Compound & Symmetry & Case & Functional & Density of electronic states g(E) within roughly 0.4 eV on either side of the Fermi level [states/eV per atom] \\
\hline
Ti$_3$FeAl$_3$Si$_2$ & P31m & Ni substituting for Si (NiSi), 1/6 substitution & DFT (LDA) & 0.679 \\